First-principles data

With r²SCAN, we obtain for the 193Ir nuclear gamma resonance (NGR) spectrum of Ir₂LaP₂ in I4/mmm an Ir Mössbauer isomer shift with respect to iridium metal of 0.73 mm/s.